Calculated properties

Compound; Case; Functional; Remark; Result
wet-chemical oxidation by aqueous HO2⁻ of the Si-Si bond of SiH(OH)-Si on a Si(100)-like edge of a 10-atom Si cage cluster passivated with H; stepwise oxidative pathway, 1 M etchant, 3 added explicit waters; r²SCAN-D4/SMD//B3LYP-D4; this method missed its lab check; "free energy of the pre-reaction complex with respect to the isolated reactants at 25 °C -21.6 kJ/mol; free energy of the Si–O bond-forming transition state TS1 relative to the isolated reactants at 25 °C 17.8 kJ/mol; Gibbs free energy change for forming the intermediate adduct from the separated reactants at 25 °C -0.7 kJ/mol; G(TS2) − G(separated reactants) for Si–O bond making, Si–Si and O–O bond breaking and H transfer at 25 °C -18.6 kJ/mol; relative Gibbs energy of the post-reaction complex (25 °C, separated reactants as zero) -507.0 kJ/mol"
aqueous-phase HF attack on a GeH(GeH3)2–H cluster representing germanium with cleavage of the Ge–H bond; 4 additional explicit water molecules, 1 M etchant, direct pathway without adduct formation; ωB97M-V/C-PCM//B3LYP-D4; this method missed its lab check; "free energy of the pre-reaction complex with respect to the isolated reactants at 25 °C 47.7 kJ/mol; free energy barrier measured from the isolated reactants at 25 °C for forming Ge–F and breaking Ge–H with 5 H transfers 156.9 kJ/mol; relative Gibbs energy of the post-reaction complex (25 °C, separated reactants as zero) 38.5 kJ/mol"
HF-induced Si–O scission of Si(OSiH3)2(NH2)-OSiH3 (SiON cluster model) in water; with 3 extra explicit water molecules and 1 M etchant, via an associative route; ωB97M-V/C-PCM//B3LYP-D4; this method missed its lab check; "free energy of the pre-reaction complex with respect to the isolated reactants at 25 °C 31.1 kJ/mol; free energy of the Si–F bond-forming transition state TS1 relative to the isolated reactants at 25 °C 35.9 kJ/mol; Gibbs free energy at 25 °C of adduct intermediate Int1 referenced to the infinitely separated reactants -16.7 kJ/mol; Gibbs energy at 25 °C of the second transition state, where the silicon–oxygen bond forms, referenced to infinitely separated reactants -0.9 kJ/mol; ΔG of the second intermediate vs. separated reactants (adduct, 25 °C) -12.7 kJ/mol; free energy of the third transition state (3 hydrogen transfers) relative to the isolated reactants at 25 °C 22.7 kJ/mol"
aqueous cleavage of the Si-O bond of Si(OSiH3)2(CH3)-OSiH3 (a cluster model of a low-k organosilicate) by water (helped by F⁻); with 3 extra explicit water molecules and 1 M etchant, via an associative route; ωB97M-V/C-PCM//B3LYP-D4; this method missed its lab check; "free energy of the pre-reaction complex with respect to the isolated reactants at 25 °C 38.0 kJ/mol; free energy of the Si–O bond-forming transition state TS1 relative to the isolated reactants at 25 °C 73.6 kJ/mol; Gibbs free energy change for forming the intermediate adduct from the separated reactants at 25 °C 67.8 kJ/mol; ΔG‡ of the second TS (Si–O scission with H transfer, 25 °C) measured from the separated reactants 97.4 kJ/mol; relative Gibbs energy of the post-reaction complex (25 °C, separated reactants as zero) 27.1 kJ/mol"
Si–N bond-breaking reaction of Si(OH)3-NHSiH3 (a cluster representing silicon nitride) with F⁻ and NH4⁺ in water; 3 additional explicit water molecules, 1 M preassociated etchant, associative pathway; PBE0-D3(BJ)/SMD//B3LYP-D4; this method missed its lab check; "free energy of the pre-reaction complex with respect to the isolated reactants at 25 °C 3.7 kJ/mol; free energy of the Si–F bond-forming transition state TS1 relative to the isolated reactants at 25 °C 43.0 kJ/mol; Gibbs free energy at 25 °C of adduct intermediate Int1 referenced to the infinitely separated reactants 27.6 kJ/mol; Gibbs free energy of the second transition state (H transfer) relative to the separated reactants at 25 °C 36.6 kJ/mol; ΔG of the second intermediate vs. separated reactants (adduct, 25 °C) 20.0 kJ/mol; relative Gibbs energy of the post-reaction complex (25 °C, separated reactants as zero) -9.6 kJ/mol"
aqueous cleavage of the Si-O bond of Si(OH)3-OB(OH)3⁻ (a cluster model of borosilicate glass) by acid hydrolysis with H3O⁺; with 3 extra explicit water molecules and 1 M etchant, via an associative route; ωB97M-V/C-PCM//B3LYP-D4; this method missed its lab check; "free energy of the pre-reaction complex with respect to the isolated reactants at 25 °C -41.7 kJ/mol; free energy of the Si–O bond-forming transition state TS1 relative to the isolated reactants at 25 °C 14.5 kJ/mol; Gibbs free energy change for forming the intermediate adduct from the separated reactants at 25 °C 10.3 kJ/mol; free energy of the second transition state (Si–O bond breaking and 2 hydrogen transfers) with respect to the isolated reactants at 25 °C 25.3 kJ/mol; relative Gibbs energy of the post-reaction complex (25 °C, separated reactants as zero) -30.5 kJ/mol"
OH⁻-mediated Ge–Sn bond scission in the GeSn model cluster GeH2(OH)-SnH3 in water; 3 additional explicit water molecules, 1 M etchant, direct pathway without adduct formation; LC-ωPBE-D3(BJ)/SMD//B3LYP-D4; this method missed its lab check; "free energy of the pre-reaction complex with respect to the isolated reactants at 25 °C 18.6 kJ/mol; free energy of activation for the first step (Ge–O bond formation with Ge–Sn bond scission and H transfer) measured from the separated reactants at 25 °C 86.0 kJ/mol; free energy at 25 °C of the bond-cleaved intermediate with a new group on the centre, relative to the isolated reactants 42.7 kJ/mol; Gibbs free energy of the second transition state (H transfer) relative to the separated reactants at 25 °C 82.6 kJ/mol; relative Gibbs energy of the post-reaction complex (25 °C, separated reactants as zero) 18.2 kJ/mol"
reaction of GeCl2(OH)–OGeH3 (model compound for GeO2) with HF and the H3O⁺ ion that cleaves the Ge–O linkage in water; 3 additional explicit water molecules, 1 M preassociated etchant, associative pathway; ωB97M-V/C-PCM//B3LYP-D4; this method missed its lab check; "free energy of the pre-reaction complex with respect to the isolated reactants at 25 °C 40.4 kJ/mol; first transition-state free energy with respect to infinitely separated reactants (germanium–fluorine bond formation and hydrogen transfer, 25 °C) 61.6 kJ/mol; Gibbs free energy at 25 °C of adduct intermediate Int1 referenced to the infinitely separated reactants 43.0 kJ/mol; ΔG of the second intermediate vs. separated reactants (adduct, 25 °C) 18.4 kJ/mol; relative Gibbs energy of the post-reaction complex (25 °C, separated reactants as zero) 26.6 kJ/mol"